cyclic CCCH2CH2CH(O)CCH2CH adsorbed on the Ir(100) surface by RPBE//rev-vdW-DF2 (remark: the same calculation in rev-vdW-DF2 missed its lab check) → E_form (ref. H2O(g), CH4(g), H2(g)) 9.97 eV